Simulation summary

crystal, symmetry, system, functional, remark, result, measured
Co₄PSi₃Y₂, P4mm, -, DFT-r2SCAN, "doubtful: the average over energy may be far from the value at the Fermi level itself, and can even change the other way", spin polarisation near the Fermi level 12.62 %, -
CoLa₂NNi, P4/mmm, "neutral V_Ni defect, 30-atom cell", DFT-r2SCAN, -, mean outward shift of the defect site's first shell of neighbours 0.042 Å; largest shift of a host atom 0.135 Å, -
CdGeK₂Se₄, I4̄2m, "(001) surface plane, 13.6 Å film", DFT-r2SCAN, -, electron affinity 5.36 eV, -
O₇Sc₂V₂, C2/m, "S_O defect (2-fold site), 14.3% S", PBEsol+DMFT, -, largest lasting moment of a d shell in the paramagnet 0.824 μB; largest instantaneous moment of a d shell 1.684 μB, -
S₂Se₂TaW, Cm, "isolated sheet, 2 layers", rVV10, doubtful, work function 5.88 eV, -
C₃OSc₈, R3̄m, "Zr_Sc defect (next to 3 C), 1 in 16", DFT-r2SCAN, -, density of states within about 0.4 eV of the Fermi level 0.603 states/eV per atom, -
barium chromate, I4₁/a, "Mo_Cr defect, 1 in 10", DFT-HSE06, -, calculated widest gap near the Fermi level 4.259 eV; calculated gap between filled and empty levels 4.259 eV, undoped BaCrO4 (Pnma): band gap 2.63 eV
rhodium tribromide, C2/m, "isolated sheet, 2 layers", rVV10, -, electron affinity 4.97 eV, -
BaGaMg, P4/nmm, "Ag_Mg defect, 1 in 8", DFT-r2SCAN, -, substitution energy 0.31 eV, -
AsSb₃Te₃, C2/m, -, HSE06+D3(BJ), -, density of states within about 0.4 eV of the Fermi level 0.107 states/eV per atom, -
Co₁₄IrPt, P4/mmm, "neutral V_Co defect (site 2 of 5), 32-atom cell, from the pure elements", PET-OMat-S (machine-learned potential), -, formation energy 1.87 eV, -
IrTiZn₂, F4̄3m, "(110) surface plane, 10.8 Å film", HISS+SOC, -, calculated band gap 0.00 eV, -